Simulation summary

Crystal & Symmetry & Case & Method & Remark & Result & experiment \\
\hline
orthorhombic LaSrBi & Imm2 & - & PET-MAD-S 1.6 (machine-learned potential) & - & wavenumber of the lowest-lying optical phonon at the Brillouin zone centre (negative if imaginary) 49.07 cm-1 & - \\
CuAu-ordered InGaSb2 & P-4m2 & uniaxial strain ∥ [100]: -1.2% & MACE-MPA-0 (machine-learned potential) & - & wavenumber of the lowest-lying optical phonon at the Brillouin zone centre (negative if imaginary) 48.62 cm-1 & - \\
tetragonal TaSbO5 & I4mm & - & LDA+U & - & wavenumber of the lowest-lying optical phonon at the Brillouin zone centre (negative if imaginary) -166.5 cm-1 & - \\
In2AlSb2As & P3m1 & - & DFT-PBE & - & wavenumber of the lowest-lying optical phonon at the Brillouin zone centre (negative if imaginary) 34.35 cm-1 & - \\
hexagonal AlCu & P-6m2 & under biaxial strain of +2.4% in the (0001) plane, other dimensions fixed & EAM (force field) & doubtful: it relaxed to a cell whose proportions differ from the given one's by over 8% & wavenumber of the lowest-lying optical phonon at the Brillouin zone centre (negative if imaginary) 121.4 cm-1 & - \\
hieratite (potassium hexafluorosilicate) & - & uniaxial strain ∥ [001]: -0.8% & DFT-PBE & - & wavenumber of the lowest-lying optical phonon at the Brillouin zone centre (negative if imaginary) 35.54 cm-1; average electronic part of the relative permittivity 1.858; static refractive index n(0) averaged over directions 1.363; birefringence Δn (n_e − n_o) -0.001 & unstrained K2SiF6 (I1_1 type, Fm-3m): refractive index = 1.3391 (at 589 nm) \\
WNi2Al & Fm-3m & - & DFT-r2SCAN & - & wavenumber of the lowest-lying optical phonon at the Brillouin zone centre (negative if imaginary) 150.0 cm-1 & - \\
rhombohedral SnGeO3 & R32 & - & MACE-MPA-0+D3(BJ) (machine-learned potential) & - & wavenumber of the lowest-lying optical phonon at the Brillouin zone centre (negative if imaginary) 26.82 cm-1 & - \\
tetragonal gold(I) bromide (AuBr) & P4_2/ncm & uniaxial strain ∥ [100]: -4.5% & vdW-DF-cx & - & wavenumber of the lowest-lying optical phonon at the Brillouin zone centre (negative if imaginary) 15.83 cm-1 & - \\
Cs2GeI6 & Fm-3m & -1.2% uniaxial strain along [110] & DFT-PBEsol & - & wavenumber of the lowest-lying optical phonon at the Brillouin zone centre (negative if imaginary) 13.73 cm-1 & - \\
SiGe & I-4m2 & - & RPBE & - & wavenumber of the lowest-lying optical phonon at the Brillouin zone centre (negative if imaginary) 84.77 cm-1 & - \\
rhombohedral Li3CaMnAs3 & R-3 & - & PET-OMat-S (machine-learned potential) & - & wavenumber of the lowest-lying optical phonon at the Brillouin zone centre (negative if imaginary) 85.87 cm-1 & - \\